Calculated properties

Crystal	Symmetry	Theory	Result
KCrUO6	P21/c	HSE06	computed minimum vertical gap between the valence and conduction bands 3.50 eV; computed band gap with SOC 3.34 eV
LiCoPdO4	Imma	HSE06	computed minimum vertical gap between the valence and conduction bands 2.79 eV; computed band gap with SOC 2.80 eV
Ta2FeRuAs2	Pm	HSE06	computed minimum vertical gap between the valence and conduction bands 1.34 eV; computed band gap with SOC 1.34 eV; computed direct gap Eg,dir with spin-orbit coupling included 1.34 eV
CsTlPdCl4	Pmmm	r2SCAN+rVV10	computed minimum vertical gap between the valence and conduction bands 1.78 eV; computed band gap with SOC 1.61 eV
Rb2KUS4	P2/m	HSE06	computed minimum vertical gap between the valence and conduction bands 2.34 eV
K2CdF4	Pbam	HSE06	computed minimum vertical gap between the valence and conduction bands 6.37 eV; computed band gap with SOC 6.21 eV
Sr3Fe2O5Br2	I4/mmm	HSE06	computed minimum vertical gap between the valence and conduction bands 3.70 eV
Ac2CrO6	C2/c	HSE06	computed minimum vertical gap between the valence and conduction bands 3.15 eV; computed band gap with SOC 3.04 eV; computed direct gap Eg,dir with spin-orbit coupling included 3.10 eV
BaSn2Sb2	R-3m	HSE06	computed minimum vertical gap between the valence and conduction bands 0.09 eV; computed band gap with SOC 0.00 eV
YbO2	C2/m	r2SCAN	computed minimum vertical gap between the valence and conduction bands 0.87 eV; computed band gap with SOC 0.72 eV
BaLa2CrN4	Cmcm	HSE06	computed minimum vertical gap between the valence and conduction bands 0.31 eV
SnHSe2	Pm	HSE06	computed minimum vertical gap between the valence and conduction bands 0.89 eV; computed band gap with SOC 0.41 eV; computed direct gap Eg,dir with spin-orbit coupling included 0.88 eV
K2(PF6)Br	C2/m	r2SCAN	computed minimum vertical gap between the valence and conduction bands 5.35 eV
SrGd2F8	C2/m	r2SCAN	computed minimum vertical gap between the valence and conduction bands 6.35 eV
Zn2TcBr8	C2/m	r2SCAN+rVV10	computed minimum vertical gap between the valence and conduction bands 1.26 eV
OsO3F2	P21/c	HSE06	computed minimum vertical gap between the valence and conduction bands 3.86 eV; computed band gap with SOC 3.71 eV; computed direct gap Eg,dir with spin-orbit coupling included 3.76 eV
Cs2Ag2HfTe4	C222	HSE06	computed minimum vertical gap between the valence and conduction bands 2.56 eV; computed band gap with SOC 2.08 eV; computed direct gap Eg,dir with spin-orbit coupling included 2.53 eV
K2PbPuTe4	P2/m	HSE06	computed minimum vertical gap between the valence and conduction bands 0.27 eV
RbNaAgCl3	P21/m	HSE06	computed minimum vertical gap between the valence and conduction bands 4.00 eV; computed band gap with SOC 3.97 eV
C12H8N6	P21/c	HSE06	computed minimum vertical gap between the valence and conduction bands 2.85 eV; computed band gap with SOC 2.85 eV
VSi2O6	Pbca	HSE06	computed minimum vertical gap between the valence and conduction bands 2.78 eV
K3Pb2US6	C2/m	r2SCAN+rVV10	computed minimum vertical gap between the valence and conduction bands 1.48 eV; computed band gap with SOC 1.23 eV
AgScS2	R3m	HSE06	computed minimum vertical gap between the valence and conduction bands 3.03 eV; computed band gap with SOC 2.19 eV
KLiFe2Cl8	C2/m	HSE06	computed minimum vertical gap between the valence and conduction bands 3.60 eV